Simulation summary

When the (001) surface of B19 WIr (Pmma) (19.2 Å film) is calculated with DFT-PBEsol, the electronic DOS in a window of about ±0.2 eV centered on the Fermi energy is 0.722 states/eV per atom.
We ran HSE03 on Y3CoTe (P21/m) and found that its electronic DOS in a window of about ±0.2 eV centered on the Fermi energy is 0.585 states/eV per atom.
We ran hybrid DFT (HSE06) on a NbCu2(10-10) slab (P6/mmm, no. 191) (11.0 Å film) and found that its electronic DOS in a window of about ±0.2 eV centered on the Fermi energy is 0.417 states/eV per atom.
When a TaIr5(100) slab (Cmmm, no. 65) (3.9 Å film) is calculated with DFT (r2SCAN), the electronic DOS in a window of about ±0.2 eV centered on the Fermi energy is 1.387 states/eV per atom.
We ran hybrid DFT (HSE06) on AgNiS2 (P63/mmc, no. 194) and found that its electronic DOS in a window of about ±0.2 eV centered on the Fermi energy is 0.550 states/eV per atom.
When ScCu2Si (Cmcm) is calculated with DFT-PBEsol, the electronic DOS in a window of about ±0.2 eV centered on the Fermi energy is 0.417 states/eV per atom, the GH is 63.92 GPa, the Hill-averaged Young's modulus is 164.9 GPa, the Poisson's ratio (Hill) is 0.290, the aggregate compressional wave velocity VP is 6.080 km/s and the polycrystalline shear wave velocity is 3.308 km/s.
When the (100) surface of BaGa3Al (I4mm) (13.6 Å film) is calculated with DFT (r2SCAN) (remark: doubtful), the electronic DOS in a window of about ±0.2 eV centered on the Fermi energy is 0.428 states/eV per atom.
When a Ti2CuH2(100) slab (I4/mmm, no. 139) (9.3 Å film) is calculated with DFT-PBEsol, the electronic DOS in a window of about ±0.2 eV centered on the Fermi energy is 0.693 states/eV per atom.
We ran rVV10 on an atomically thin sheet of NiV2Se6 (C2/m, no. 12) (2 layers) and found that its electronic DOS in a window of about ±0.2 eV centered on the Fermi energy is 0.339 states/eV per atom.
We ran DFT (r2SCAN) on an Au8Ag3(100) slab (C2/m, no. 12) (8.8 Å film) and found that its electronic DOS in a window of about ±0.2 eV centered on the Fermi energy is 0.288 states/eV per atom.
When a Ni5Si(010) slab (Pmmn, no. 59) (10.9 Å film) is calculated with hybrid DFT (HSE06) (remark: doubtful: the cells may be in different spin or electronic states, so their differences needn't come from the stated change), the electronic DOS in a window of about ±0.2 eV centered on the Fermi energy is 0.242 states/eV per atom, the spin polarization near the Fermi level is -3.15 % and the largest single-site spin moment (m_max) is 0.836 Bohr magnetons.
We ran hybrid DFT (HSE06) on a (001)-oriented film of V4Pd5 (about 7 Å thick, with Ag for the outermost Pd) and found that its electronic DOS in a window of about ±0.2 eV centered on the Fermi energy is 0.433 states/eV per atom.
When BaZrP2 (R-3m, no. 166) is calculated with r²SCAN+SOC, the electronic DOS in a window of about ±0.2 eV centered on the Fermi energy is 0.133 states/eV per atom.
When a Ta4Ru(110) slab (I4/m, no. 87) (5.1 Å film) is calculated with rev-vdW-DF2, the electronic DOS in a window of about ±0.2 eV centered on the Fermi energy is 1.669 states/eV per atom.
We ran PBEsol+SOC on a PdNi4(100) slab (C2/m, no. 12) (7.2 Å film) and found that its electronic DOS in a window of about ±0.2 eV centered on the Fermi energy is 1.738 states/eV per atom, its largest single-site spin moment (m_max) is 0.746 Bohr magnetons and its largest magnitude of the atomic orbital moment μL is 0.098 Bohr magnetons.
When a CaYCu2Ge2(11-20) slab (P-3m1, no. 164) (8.4 Å film) is calculated with DFT (r2SCAN), the electronic DOS in a window of about ±0.2 eV centered on the Fermi energy is 0.495 states/eV per atom.
When the (010) surface of Mn2Fe2Co (Fmmm) (7.9 Å film) is calculated with DFT (r2SCAN), the electronic DOS in a window of about ±0.2 eV centered on the Fermi energy is 0.745 states/eV per atom, the spin polarization near the Fermi level is -58.62 % and the largest single-site spin moment (m_max) is 4.079 Bohr magnetons.
When a sheet of Hf2VS4Te2 (C2/m) (2 layers) is calculated with BEEF-vdW (remark: doubtful), the electronic DOS in a window of about ±0.2 eV centered on the Fermi energy is 0.510 states/eV per atom.
We ran BLYP on a CrMo2CN2(11-20) slab (P-6m2, no. 187) (5.6 Å film) and found that its electronic DOS in a window of about ±0.2 eV centered on the Fermi energy is 0.566 states/eV per atom.
When a La2SbSe(11-20) slab (R-3m, no. 166) (11.1 Å film) is calculated with r²SCAN+SOC, the electronic DOS in a window of about ±0.2 eV centered on the Fermi energy is 0.528 states/eV per atom.
We ran DFT-PBEsol on the (100) surface of VPd5Au2 (I4/mmm) (5.9 Å film) and found that its electronic DOS in a window of about ±0.2 eV centered on the Fermi energy is 0.978 states/eV per atom, its spin polarization near the Fermi level is 34.99 % and its largest single-site spin moment (m_max) is 1.237 Bohr magnetons.
We ran DFT (r2SCAN) on a V4NiGa(100) slab (Cmmm, no. 65) (3.9 Å film) and found that its electronic DOS in a window of about ±0.2 eV centered on the Fermi energy is 1.242 states/eV per atom.
When a BaRh2Sb(10-10) slab (R-3m, no. 166) (3.9 Å film) is calculated with DFT (r2SCAN) (remark: doubtful: the average over energy may be far from the value at the Fermi level itself, and can even change the other way), the electronic DOS in a window of about ±0.2 eV centered on the Fermi energy is 0.462 states/eV per atom.
When a CoPt2Cu4(010) slab (Immm, no. 71) (5.4 Å film) is calculated with DFT-PBEsol, the electronic DOS in a window of about ±0.2 eV centered on the Fermi energy is 0.981 states/eV per atom, the spin polarization near the Fermi level is -55.45 % and the largest single-site spin moment (m_max) is 2.000 Bohr magnetons.
When Nb5Mo4Al (P4/mmm, no. 123) is calculated with r²SCAN-L, the electronic DOS in a window of about ±0.2 eV centered on the Fermi energy is 0.568 states/eV per atom.
When an Os2B3(10-10) slab (P63/mmc, no. 194) (7.6 Å film) is calculated with r²SCAN+SOC, the electronic DOS in a window of about ±0.2 eV centered on the Fermi energy is 0.316 states/eV per atom.
When Ta2NbC3 (P-3m1, no. 164) is calculated with DFT (r2SCAN), the electronic DOS in a window of about ±0.2 eV centered on the Fermi energy is 0.312 states/eV per atom.
When a BaPdSn3(100) slab (I4mm, no. 107) (9.8 Å film) is calculated with BEEF-vdW (remark: doubtful), the electronic DOS in a window of about ±0.2 eV centered on the Fermi energy is 0.467 states/eV per atom.
We ran DFT-PBEsol on a (100)-oriented film of CuFeSb (about 8 Å thick, with Ag for the outermost Cu) and found that its electronic DOS in a window of about ±0.2 eV centered on the Fermi energy is 0.702 states/eV per atom, its spin polarization near the Fermi level is -25.28 % and its largest single-site spin moment (m_max) is 2.331 Bohr magnetons.
When a Ti3Ta(100) slab (Imm2, no. 44) (7.0 Å film) is calculated with SOGGA, the electronic DOS in a window of about ±0.2 eV centered on the Fermi energy is 1.522 states/eV per atom.
When an atomically thin sheet of gold(II) fluoride (Cmce, no. 64) (4 layers) is calculated with r²SCAN+D3(BJ) (remark: doubtful: the k-mesh, or the interpolation on it, may be too coarse), the electronic DOS in a window of about ±0.2 eV centered on the Fermi energy is 0.377 states/eV per atom.
When a (100) film of MnAu3 (about 8 Å thick, with Ag for the outermost Au) is calculated with DFT (r2SCAN), the electronic DOS in a window of about ±0.2 eV centered on the Fermi energy is 0.438 states/eV per atom and the largest single-site spin moment (m_max) is 4.477 Bohr magnetons.